Computed values

LiCdBS₃ [P1, no. 1] by DFT (r2SCAN) => crystal density 3.10 g cm⁻³, energy relative to the most stable decomposition products 42 meV per atom, atomization energy per atom 3.79 eV atom⁻¹